Calculated properties

According to PET-OMAD-S (machine-learned potential), Ca1 Hf1 Ir2 Zr1 [I-4m2, tetragonal] has a highest zone-centre vibration of the computed cell of 265.3 cm⁻¹ and an energy of mixing from CaHf2Ir2 and CaZr2Ir2 in the I4/mmm structure of 0.661 meV/atom.